Calculated properties

[DFT-r2SCAN] MnMo2B2 in P4/mbm, (201) facet: work function = 4.62 eV
[DFT-r2SCAN] PdRh8 in I4/mmm, (211) facet: work function = 4.72 eV
[DFT-r2SCAN] eta-Fe5Si3, (0001) facet: work function = 3.98 eV
[DFT-r2SCAN] Co2C in Pnnm, (101) facet: work function = 4.71 eV